Computed values

When La$_2$Pt$_2$O$_7$ (Fd$\bar{3}$m, no. 227) is calculated with r2SCAN, the net spin moment is 0.00 μ_B/atom. We ran r2SCAN on Mn$_3$Nb$_7$O$_{14}$ (Cmcm, no. 63) (remark: the magnetic order is undecided) and found that its net spin moment is 0.00 μ_B/atom. We ran r²SCAN+rVV10 on LiMgSb (P6$_3$mc, no. 186) and found that its net spin moment is 0.00 μ_B/atom. When Ge$_{17}$P$_6$Te$_3$ (R$\bar{3}$c, no. 167) is calculated with r²SCAN+rVV10, the net spin moment is 0.00 μ_B/atom. When Ca$_3$ScAlSiS$_8$ (P2$_1$/c, no. 14) is calculated with r2SCAN, the net spin moment is 0.00 μ_B/atom. When Lu$_2$Te$_3$ (R$\bar{3}$m, no. 166) is calculated with HSE06+D3, the net spin moment is 0.00 μ_B/atom. We ran r2SCAN on BeGa4P4Se (Pmn21) and found that its net spin moment is 0.00 μ_B/atom. When Ti$_2$GaO (P6$_3$/mmc, no. 194) is calculated with r2SCAN (remark: the magnetic order is undecided), the net spin moment is 0.00 μ_B/atom. We ran HSE06 on Pd$_7$Se$_4$ (P$\bar{4}$3m, no. 215) and found that its net spin moment is 0.08 μ_B/atom. We ran r²SCAN+U on WAs$_2$O$_7$ (C2, no. 5) and found that its net spin moment is 0.00 μ_B/atom. We ran r²SCAN+rVV10 on La$_3$N$_2$ (Fddd, no. 70) and found that its net spin moment is 0.25 μ_B/atom. We ran r2SCAN on Hf$_{12}$Re$_5$Os$_4$Au$_5$ (C2/m, no. 12) and found that its net spin moment is 0.00 μ_B/atom. We ran r²SCAN+U on TlFe$_7$Mo$_{12}$O$_{48}$ (P1, no. 1) (remark: the magnetic order is undecided) and found that its net spin moment is 0.07 μ_B/atom. We ran r²SCAN+rVV10 on BeHfTe (P$\bar{3}$m1, no. 164) and found that its net spin moment is 0.00 μ_B/atom. We ran r²SCANh on Zn$_{16}$Ti$_{15}$WO$_{48}$ (R3, no. 146) (remark: the magnetic order is undecided) and found that its net spin moment is 0.03 μ_B/atom. When Ta$_2$NbB$_6$ (R$\bar{3}$m, no. 166) is calculated with r2SCAN, the net spin moment is 0.00 μ_B/atom. When Ti$_2$IrPd$_2$ (I4/mmm, no. 139) is calculated with r2SCAN, the net spin moment is 0.00 μ_B/atom. We ran r²SCAN+rVV10 on AgInTe$_2$ (Pna2$_1$, no. 33) and found that its net spin moment is 0.00 μ_B/atom. We ran r2SCAN on Pd6InSnB (F-43m) and found that its net spin moment is 0.00 μ_B/atom. When LiInO$_2$ (P2, no. 3) is calculated with r2SCAN, the net spin moment is 0.00 μ_B/atom. When K$_3$Na$_2$Au$_3$Hf$_4$O$_{12}$ (C2/m, no. 12) is calculated with r2SCAN, the net spin moment is 0.00 μ_B/atom. When Co$_3$Mn$_4$O$_{14}$ (P4$_2$/mnm, no. 136) is calculated with r²SCAN+U+rVV10, the net spin moment is 0.05 μ_B/atom. We ran r²SCAN+rVV10 on MgTcO$_4$F (C2/c, no. 15) and found that its net spin moment is 0.00 μ_B/atom. We ran r²SCANh on La$_{16}$CuIr$_7$O$_{48}$ (P$\bar{1}$, no. 2) (remark: the magnetic order is undecided) and found that its net spin moment is 0.08 μ_B/atom.